| crystal | space group | theory | remark | energy of mixing from Ga3P2Sb and Ga3N2Sb in the Cm structure [meV/atom] |
|---|---|---|---|---|
| Ga6P3NSb2 | Cm | r2SCAN | doubtful: the cell and its end members may not have kept one structure | 59.96 |